Computed values

According to r²SCAN, a substitutional Sc impurity at the Y site (Sc(Y)) (8-fold site) in Y3SbO7 in No. 63 (substitution level 1/12) has a theoretical width of the largest electronic gap close to E_F of 3.824 eV and a theoretical occupied-unoccupied gap of 3.824 eV.

At the rev-vdW-DF2 level, Se substituting for Sb (site 1 of 3) in Al8P2As3Sb3 in Cm (1 in 12) shows a theoretical width of the largest electronic gap close to E_F of 0.973 eV and a theoretical occupied-unoccupied gap of 0.000 eV.

At the OFR2 level, Ga3Al5P4As4 in No. 160 shows a theoretical width of the largest electronic gap close to E_F of 1.215 eV and a theoretical occupied-unoccupied gap of 1.215 eV.

According to HSE, a neutral Cd-on-Mg antisite (Cd(Mg)) (site 2 of 2) in Mg2CdZn5O8 in No. 156 (cell size N_atoms = 48) has a theoretical width of the largest electronic gap close to E_F of 1.834 eV and a theoretical occupied-unoccupied gap of 1.834 eV.

At the HSE level, InAl3AsSb3 in No. 1 shows a theoretical width of the largest electronic gap close to E_F of 0.985 eV and a theoretical occupied-unoccupied gap of 0.985 eV.

According to PBE0, a substitutional Ga impurity at the As site (Ga(As)) in Sb2AsS2 in No. 12 (dopant: Ga, 25%) has a theoretical width of the largest electronic gap close to E_F of 1.448 eV and a theoretical occupied-unoccupied gap of 1.448 eV.

At the r2SCAN+D3(BJ) level, Zn substituting for In (site 2 of 2) in In3Ga5Sb8 in P-4m2 (1 in 6) shows a theoretical width of the largest electronic gap close to E_F of 0.244 eV and a theoretical occupied-unoccupied gap of 0.000 eV.

At the GGA-PBEsol level, the neutral Cl vacancy (V(Cl)) in KCu2BiCl6 in No. 2 (cell size N_atoms = 30) (remark: doubtful) shows a theoretical width of the largest electronic gap close to E_F of 0.731 eV.